## Ge diffusing along the Cu(111)/TiN(111) CSL interface (Ti termination), coincidence-site match of 4:3 surface cells, θ = 30°, TiN strain -2.4%, -2.4%
DFT-r2SCAN results
remark: this method missed its lab check; an idealized interface
activation energy for diffusion along [$\bar{1}$01] (including any defect formation energy): 1.43 eV
activation energy for diffusion along [1$\bar{2}$1] (including any defect formation energy): 1.43 eV